Sr21La6O26 (space group Immm) by r2SCAN, from the optical spectrum -> conduction-electron plasma energy 1.96 eV
VF2 (space group #61) by r2SCAN -> mass density 4.26 g/cc, formation energy with respect to competing phases 30 meV atom⁻¹, cohesive energy (E_coh) 5.16 eV per atom [experiment: VF2 (P42/mnm): density 3.96 g/cm³ (293 K)]
ScOF (space group P21/m), temperature: 300 by Boltzmann equation in r2SCAN -> r²SCAN-calculated mean κph at room temperature 11.1 W/(m K), lowest principal lattice thermal conductivity at room temperature from the phonon Boltzmann equation with r2SCAN force constants 10.15 W/(m K), anisotropy factor κ_lat(max)/κ_lat(min) at room temperature from the BTE with the r2SCAN meta-GGA 1.16, average relative linewidth ⟨Γ/ω⟩ at room temperature from the r2SCAN phonon Boltzmann equation 2.44 %, relative coherence contribution to the lattice thermal conductivity at room temperature (BTE, r2SCAN) 3.53 %
Pt2Ga2O7 (space group C2/m) by r2SCAN -> average volume per atom 13 A^3/atom